Computed values

Calculations on a defect pair of a native carbon interstitial and substitutional vanadium on the silicon site in 4H-carborundum (P6₃mc, no. 186) (4H polytype, charge -1, C3v symmetry) with r²SCAN yield a C–C bond length at the defect of 1.383 Å and a net integrated spin magnetization of 0 μB.